{"compound": "TiVC", "space_group": "R3m", "method": "r²SCAN", "volume [Å³/atom]": 12}
{"compound": "BaSr3Cu2", "space_group": "C2/m", "system": "substitutional Zn impurity at the Cu site (Zn(Cu)) (site 2 of 2), 1 in 12", "method": "r2SCAN+D3(BJ)", "density of states within about 0.4 eV of the Fermi level [states/eV per atom]": 0.878}